DFT results

Task: estimate the r2SCAN meta-GGA result for La3Rh2Al9 (space group Immm).
Answer: bare Drude plasma energy 2.57 eV, smallest principal value of unscreened ħω_p 2.31 eV, lowest plasmon energy 14.07 eV, total solar absorptance of an opaque surface 43 %, luminous transmittance of a 10 nm thick film 20 % and energy width ΔE of the hyperbolic window 0.00 eV

Q: What does r2SCAN meta-GGA give for Co2 Pt1 W1 (space group I-4m2, No. 119)?
A: The bare Drude plasma energy is 3.75 eV, the smallest principal value of unscreened ħω_p is 3.10 eV, the total solar absorptance of an opaque surface is 41 %, the luminous transmittance of a 10 nm thick film is 13 %, the energy width ΔE of the hyperbolic window is 0.00 eV and the avg. Im ε_inter for λ from 800 to 2500 nm is 41.

Q: What does r2SCAN meta-GGA give for Ba2 Pd1 Pt4 Sb3 (space group P-4m2, No. 115)?
A: The bare Drude plasma energy is 3.86 eV, the smallest principal value of unscreened ħω_p is 2.91 eV, the lowest plasmon energy is 12.16 eV, the total solar absorptance of an opaque surface is 48 %, the luminous transmittance of a 10 nm thick film is 30 % and the energy width ΔE of the hyperbolic window is 0.00 eV.

Q: What does r2SCAN meta-GGA give for Ca1 Cu3 Sc2 (space group P4/mmm, No. 123)?
A: The bare Drude plasma energy is 4.76 eV, the smallest principal value of unscreened ħω_p is 3.08 eV, the lowest plasmon energy is 12.13 eV, the negative of the ratio of the real to the imaginary part of the permittivity at 633 nm is 0.52, the total solar absorptance of an opaque surface is 39 % and the luminous transmittance of a 10 nm thick film is 51 %.

Q: What does r2SCAN meta-GGA give for In1 Mg1 Pt2 Sr1 (space group I-4m2, No. 119)?
A: The bare Drude plasma energy is 5.25 eV, the smallest principal value of unscreened ħω_p is 4.98 eV, the lowest plasmon energy is 6.65 eV, the negative of the ratio of the real to the imaginary part of the permittivity at 633 nm is 0.27, the total solar absorptance of an opaque surface is 39 % and the luminous transmittance of a 10 nm thick film is 39 %.

Task: estimate the r2SCAN meta-GGA result for C1 Rh3 Sr1 (space group Pm-3m, No. 221).
Answer: bare Drude plasma energy 4.13 eV, lowest plasmon energy 12.30 eV, total solar absorptance of an opaque surface 45 %, luminous transmittance of a 10 nm thick film 19 % and avg. Im ε_inter for λ from 800 to 2500 nm 18

Task: estimate the r2SCAN meta-GGA result for Ti2Mo6Al (space group C2/m).
Answer: bare Drude plasma energy 3.14 eV, smallest principal value of unscreened ħω_p 2.97 eV, lowest plasmon energy 22.43 eV, total solar absorptance of an opaque surface 35 %, luminous transmittance of a 10 nm thick film 14 % and energy width ΔE of the hyperbolic window 0.00 eV

Q: What does r2SCAN meta-GGA give for Hf2Ru3Al (space group P4/mmm)?
A: The bare Drude plasma energy is 5.02 eV, the smallest principal value of unscreened ħω_p is 4.75 eV, the lowest plasmon energy is 16.46 eV, the total solar absorptance of an opaque surface is 50 %, the luminous transmittance of a 10 nm thick film is 23 % and the energy width ΔE of the hyperbolic window is 0.00 eV.